Simulation summary

rev-vdW-DF2 predicts that the reaction Co(tmeda)Cl2* → Co(tmeda)Cl* + Cl* on Co/Si-terminated CoSi2(110) (tmeda: tetramethylethylenediamine) has a dTS(Co-Cl), breaking bond of 2.50 angstrom, a TS imaginary mode frequency with a frozen slab (absolute value) of 126 1/cm, a net Bader charge on the adsorbate in the activated complex of -0.59 e and a zero-point energy contribution to the forward activation barrier of -0.03 eV.